{"formula": "MgScGa", "sg": "P-62m", "case": "(10-10) surface, 6.0 Å film", "xc": "DFT-LDA", "DOS within ~0.2 eV of EF [states/eV per atom]": 1.034}
{"formula": "SrAuP", "sg": "P-6m2", "case": "(11-20) face, 8.5 Å thick film", "xc": "r2SCAN meta-GGA", "mean distance to the closest neighbouring atom [Å]": 2.624, "film thickness t from the outermost nuclear positions [Å]": 6.503, "shortest interatomic distance [Å]": 2.371}
{"formula": "Ta8Ni", "sg": "I4/mmm", "case": "(1 1 0) face, 6.7 Å thick film", "xc": "r²SCAN+rVV10", "specific surface energy [J/m²]": 3.1}
{"formula": "Mg3Y2", "sg": "P4/mmm", "case": "neutral missing Mg atom (site 3 of 4), supercell of 40 atoms", "xc": "r²SCAN+SOC", "DOS within ~0.4 eV of EF [states/eV per atom]": 0.823}
{"formula": "CdSbSe2I", "sg": "C2/m", "case": "(110) surface, 7.9 Å film", "xc": "rev-vdW-DF2", "electron affinity χ [eV]": 4.3}
{"formula": "EuGa2Al2", "sg": "I4/mmm", "xc": "PBEsol+SOC", "DOS within ~0.2 eV of EF [states/eV per atom]": 0.604, "max. atomic spin moment ms [μ_B]": 6.499, "largest orbital moment magnitude on any atom [μ_B]": 0.270}
{"formula": "In4HgTe3", "sg": "P2/c", "case": "As at the Te position (site 2 of 3), substituted fraction x = 1/12", "xc": "r²SCAN+SOC", "DOS within ~0.4 eV of EF [states/eV per atom]": 0.353}
{"formula": "SnZrBr6", "sg": "C2/m", "case": "two-dimensional (2D) nanosheet, 2 ML", "xc": "DFT-LDA", "remark": "doubtful", "effective mass of electrons [m_e]": 0.59}
{"formula": "LaPtAuAl2", "sg": "P4/nmm", "xc": "r²SCAN+SOC", "DOS within ~0.2 eV of EF [states/eV per atom]": 0.572}
{"formula": "BaHfP2O8", "sg": "C2/m", "case": "Ge substituting for P, 1 in 6", "xc": "r²SCAN+D3(BJ)", "substitution energy E_sub [eV]": 5.4}
{"formula": "Ta4CrMn", "sg": "P4/mmm", "xc": "GGA-PBEsol", "DOS within ~0.4 eV of EF [states/eV per atom]": 0.772}
{"formula": "BiTe", "sg": "P-3m1", "case": "Pt substituting for Bi (site 2 of 3), 1 in 18", "xc": "r²SCAN+D3(BJ)", "remark": "doubtful: the moment doesn't fit the electron count, so bands are partly filled on this k-mesh", "total magnetization of the cell [μ_B]": 1.221, "max. atomic spin moment ms [μ_B]": 0.324}
{"formula": "MgTiCu4In2", "sg": "P4/mmm", "case": "Pt at the Cu position, substituted fraction x = 1/16", "xc": "GGA-PBEsol", "substitution energy E_sub [eV]": -1.2}
{"formula": "RbScO2", "sg": "I-42d", "case": "(1 1 0) face, 6.3 Å thick film", "xc": "r²SCAN+D3(BJ)", "specific surface energy [J/m²]": 1.2}
{"formula": "Ta7Nb9", "sg": "Pm-3m", "case": "neutral missing Ta atom (site 2 of 3), supercell size: 32 atoms, chemical potential limit: Nb-rich", "xc": "MACE-MPA-0 (machine-learned potential)", "defect formation energy [eV]": 2.6}
{"formula": "TiRh2", "sg": "Cmmm", "case": "(0 1 0) face, 11.8 Å thick film", "xc": "HSE06 hybrid DFT", "remark": "doubtful: it includes the strain energy of another functional's geometry", "specific surface energy [J/m²]": 2.6}
{"formula": "BiTaO4", "sg": "Pnc2", "case": "Sb at the Bi position, substituted fraction x = 1/4", "xc": "HSE06 hybrid DFT", "unit-cell parameter a [Å]": 5.438, "lattice constant b [Å]": 5.280, "c [Å]": 5.723, "mean dopant–neighbour distance over the 6 closest atoms [Å]": 2.297, "relative variation of the volume per atom [%]": -0.389}
{"formula": "CaLaCo4As4", "sg": "P4/mmm", "case": "(1 0 1) face, 14.8 Å thick film", "xc": "r2SCAN meta-GGA", "remark": "doubtful: the cells may be in different spin or electronic states, so their differences needn't come from the stated change", "work function [eV]": 4.6}
{"formula": "wolframite-type MgWO4", "sg": "P2/c", "case": "Sr at the Mg position, 12.5% Sr doping", "xc": "HSE06 hybrid DFT", "unit-cell parameter a [Å]": 4.784, "lattice constant b [Å]": 5.737, "c [Å]": 4.967, "mean dopant–neighbour distance over the 6 closest atoms [Å]": 2.371, "relative variation of the volume per atom [%]": 3.931}
{"formula": "BaPt4Al6", "sg": "P-6m2", "case": "neutral Al-on-Pt antisite (9-fold site), 33-atom cell, μi = μi(pure element)", "xc": "r²SCAN+SOC", "remark": "doubtful: it includes the strain energy of another functional's geometry", "defect formation energy [eV]": 3.1}
{"formula": "HfNbCN", "sg": "P3m1", "case": "(11-20) surface, 7.8 Å film", "xc": "DFT-LDA", "remark": "doubtful: it includes the strain energy of another functional's geometry", "specific surface energy [J/m²]": 3.5}
{"formula": "Pt4NiCu4", "sg": "I4/mmm", "case": "(0 0 1) face, 7.3 Å thick film", "xc": "GGA-PBEsol", "specific surface energy [J/m²]": 2.1}
{"formula": "Ta3V3FeIr", "sg": "R3", "xc": "PET-OMat-S (machine-learned potential)", "transverse wave speed cT in a polycrystalline solid [km s⁻¹]": 2.664, "θD from elastic constants [K]": 359.5}
{"formula": "TaNb14Ir", "sg": "Cmmm", "case": "neutral missing Nb atom (site 6 of 6), supercell of 32 atoms", "xc": "r²SCAN+SOC", "DOS within ~0.4 eV of EF [states/eV per atom]": 1.109}
{"formula": "SrMg2Zn2", "sg": "I4/mmm", "xc": "PET-MAD-S 1.6 (machine-learned potential)", "minimum optical phonon frequency ω_min at the Γ point (imaginary modes negative) [cm⁻¹]": 101.9}
{"formula": "Sc2AsSb", "sg": "P63/mmc", "case": "Sn at the Sb position, substituted fraction x = 1/8", "xc": "HISS", "DOS within ~0.4 eV of EF [states/eV per atom]": 0.154}
{"formula": "Cd2Zn3S5", "sg": "C2", "case": "(1 0 0) face, 17.6 Å thick film", "xc": "HISS", "ionization potential (IP) [eV]": 6.6}
{"formula": "Ti2Bi", "sg": "I4/mmm", "case": "(1 0 0) face, 10.2 Å thick film", "xc": "HISS", "work function [eV]": 3.9}
{"formula": "Ba2Sr7", "sg": "P-3m1", "case": "neutral missing Sr atom (next to 3 Ba and 5 Sr), supercell of 36 atoms", "xc": "HSE06 hybrid DFT", "DOS within ~0.4 eV of EF [states/eV per atom]": 1.297}
{"formula": "Mg5MnS6", "sg": "C2/m", "case": "neutral Mg vacancy (site 2 of 3), 36-atom cell, from the pure elements", "xc": "r2SCAN meta-GGA", "defect formation energy [eV]": 4.1}
{"formula": "MnAgIn2Se4", "sg": "I-42m", "case": "neutral Ag-on-In antisite, 32-atom cell, from the pure elements", "xc": "r2SCAN meta-GGA", "defect formation energy [eV]": -0.5}
{"formula": "TiV5Sn2", "sg": "P-4m2", "case": "Al at the Sn position, substituted fraction x = 1/8", "xc": "GGA-PBEsol", "substitution energy E_sub [eV]": 0.0}